formula  symmetry  system  theory  unit-cell parameter a [Å]  lattice parameter b [Å]  unit cell dimension c [Å]  ⟨d_NN⟩ (dopant site, 3-fold coordination) [Å]  relative variation of the volume per atom [%]
HfTe4  C2/c  I_Te, 1/24 substitution  PBEsol  9.237  9.270  7.100  3.037  1.315